Simulation summary

Calculations on an unsupported 7-cation-layer (001) slab cleaved from ferroelectric o-ZrO$_2$ (Pca21) (polar axis [001], no adsorbates, faces labeled by the initial (as-cut) polarization direction) with PBEsol on r2SCAN+rVV10 geometries (remark: not checked against measurements; the film left that phase as it relaxed, and what it became depends on the search) yield a surface excess energy per unit area relative to the parent crystal, averaged over both sides of 1.448 J m⁻², an E$_{rel}$ (reference: bulk monoclinic P21/c) of 397.0 meV per cation and a vacuum-level shift on going from the negatively to the positively polarised face of 0.04 eV.
With r2SCAN on r2SCAN+rVV10 geometries, we obtain for a free-standing (001) film of 2 cation layers cut from polar orthorhombic (Pca21) HfO2 (polar axis c, with 2 × (O replaced by 2 F) on each face per 26 Å² cell, faces named by its polarization as cut) (remark: not checked against measurements; the film left that phase as it relaxed, and what it became depends on the search) an excess energy normalised to surface area, averaged over both sides, taking the crystal and free HF and H$_2$O at 0 K as zero of -1.597 J m⁻², a relative energy (references: monoclinic P21/c bulk, free HF and free H$_2$O, 0 K) of -1244.5 meV per cation and a vacuum-level shift on going from the negatively to the positively polarised face of 0.00 eV.
With r2SCAN on r2SCAN+rVV10 geometries, we obtain for an unsupported 8-cation-layer (011) slab cleaved from ferroelectric o-Hf$_{0.5}$Zr$_{0.5}$O$_2$ (Pca21) (polarization along c, alternating Hf and Zr planes, 2 O per 37 Å² cell on each surface replaced by 2 F each) (remark: not checked against measurements; includes the effect of the field from its faces' net charge) an excess energy normalised to surface area, averaged over both sides, taking the crystal and free HF and H$_2$O at 0 K as zero of -0.323 J m⁻² and a relative energy (references: monoclinic P21/c bulk, free HF and free H$_2$O, 0 K) of -39.9 meV per cation.